Computed values

Task: estimate the PET-OMAD-S (machine-learned potential) result for a substitutional Na impurity at the Cd site (site 2 of 2) in triclinic Pb4Cd3SeTe6 in P-1, #2 (1/6 substitution).
Answer: substitutional energy -0.74 eV

Q: What does WC give for N substituting for P in Ba4P2S in I41/amd (1 in 8) (remark: doubtful: it includes the strain energy of another functional's geometry)?
A: The substitutional energy is 0.93 eV.

Task: estimate the r²SCAN+SOC result for a substitutional Al impurity at the Ge site (next to 4 Cu and 4 V) in tetragonal ZrVCu2Ge4 in P4mm, #99 (1/16 substitution) (remark: doubtful: it includes the strain energy of another functional's geometry).
Answer: substitutional energy -0.23 eV

Task: estimate the PBEsol result for a substitutional Ca impurity at the Rb site in trigonal Rb2HfF6 (rubidium hexafluorohafnate) in P-3m1, #164 (1/6 substitution).
Answer: substitutional energy 1.35 eV